Calculations on the H_i-V_As complex in CuAu-I ordered InGaAs2 (In and Ga in alternate (001) planes (the real alloy is mostly random), charge +2, atom: Ga with 3 As at 2.40 to 2.41 Å, 3.1 Å from the defect) with HSE06 ΔSCF on r2SCAN geometries (remark: such values missed their lab check, which had only other elements; one k-point can split like atoms by about 0.3 eV) yield a Ga 2p BE shift vs. pristine crystal of 0.95 eV.